Computed values

GFN1-xTB (tight binding) run on SnSi2N4 [P2_1/m, No. 11] (remark: doubtful: this method may have relaxed the cell to another structure than the given one) finished: average volume per atom = 12.2 Å3/atom
DFT-PBEsol run on lutetium orthotantalate [Cmmm, No. 65], on the lattice of ScTaO4 finished: average distance from each atom to its closest neighbor = 1.978 Å, ⟨d⟩ from the Lu site to its 6 NNs = 2.120 Å
SevenNet-0 (machine-learned potential) run on LuAgTe2 [I4/mcm, No. 140] finished: formation energy from the elements = -0.57 eV/atom
revPBE run on CrSeO4 [C2/c, No. 15] finished: maximum spin magnetic moment on a single atom = 3.633 Bohr magnetons
DFT-PBE run on Pt5InP [P4/mmm, No. 123] finished: formation energy from the elements = -0.44 eV/atom
TPSS run on La2RuAlO6 [P4/mmm, No. 123], at 12 GPa finished: theoretical VBM–CBM gap = 0.00 eV
EAM (force field) run on Fe5Co2PtNi2 [P4/mmm, No. 123] (remark: doubtful: it relaxed to a cell whose proportions differ from the given one's by over 8%; without LO-TO splitting) finished: highest phonon wavenumber at q = 0 (without LO–TO splitting) = 282 cm-1
DFT-PBEsol run on AuCu3Sn4 [C2/m, No. 12], -0.8% biaxial strain in the (001) plane finished: distance from copper to the furthest atom in its first coordination sphere = 2.771 Å, out-of-plane strain normal to (001) = 0.752 %
DFT-PBEsol run on Ta2ReMoP4 [Pmm2, No. 25] finished: average volume per atom = 14.7 Å3/atom
SevenNet-0 (machine-learned potential) run on Al3B5C [Amm2] (remark: without LO-TO splitting) finished: highest phonon wavenumber at q = 0 (without LO–TO splitting) = 1044 cm-1
PBE+D3(BJ) run on Ge3Sb4 [P6_3/m, No. 176] finished: average volume per atom = 32.6 Å3/atom
DFT (r2SCAN) run on molybdenum monophosphide [Cmcm, No. 63] finished: density of states within about 0.2 eV of the Fermi energy = 0.568 states/eV per atom, average band velocity magnitude at EF = 5.335 10⁵ m/s
HSE06@PBE run on sinoite (disilicon dinitride oxide), +3.6% biaxial strain in the (010) plane finished: theoretical minimum direct band gap = 5.814 eV
DFT-PBE run on NaLiLa2Se4 [P4/mmm, No. 123] finished: CBM effective mass = 0.44 m₀
DFT-PBEsol run on zinc silicon nitride [P3m1, No. 156] finished: bulk modulus = 184 GPa
TPSS run on NbMo [R-3m, No. 166] finished: density of states within about 0.2 eV of the Fermi energy = 0.878 states/eV per atom